{"formula": "cyclo[C(CH3)CH2CH2CHCH] adsorbed on Sc/Si-terminated ScSi(010) (axes c < a < b)", "xc": "rev-vdW-DF2", "remark": "the program warned about an electronic state", "shortest C-Sc distance (adsorbate C, surface Sc) [Å]": 2.45, "longest C–C bond in the adsorbed species [Å]": 1.55}